DFT results

Within hybrid DFT (HSE06), AuTiTl (space group No. 216) is found to have a theoretical E$_{g}$ of 0.57 eV. Within r2SCAN+rVV10, Cu$_{3}$In (space group No. 139) is found to have a net magnetization of 0.00 Bohr magnetons per atom. BaO$_{6}$Rh$_{2}$Sn(001) (space group No. 63) was studied in DFT (r2SCAN), where its surface energy equals 0.79 J/m^2. BiAs (bismuth arsenide) (space group No. 62) was studied in r2SCAN+rVV10, where its crystallographic density D$_{x}$ equals 8.59 g/cc, its cohesive energy (E$_{coh}$) equals 2.81 eV per atom and its electronic density of states at the Fermi level N(E$_{F}$) equals 0.013 per eV per atom. BaF$_{2}$O$_{3}$W (space group No. 6) was studied in DFT (r2SCAN), where its total (electronic + ionic) dielectric constant equals 15.8. Within DFT (r2SCAN), Be$_{3}$Nb$_{2}$Si (space group No. 166) is found to have an incompressibility of 183 GPa. Within anisotropic Eliashberg theory in r2SCAN, Ga$_{2}$NaZn$_{9}$ (space group No. 141) is found to have an anisotropic Migdal–Eliashberg critical temperature T$_{c}$ calculated with r²SCAN of 0.7 K. Sr3SnS4 (space group R3m) was studied in r2SCAN+rVV10, where its incompressibility equals 48 GPa.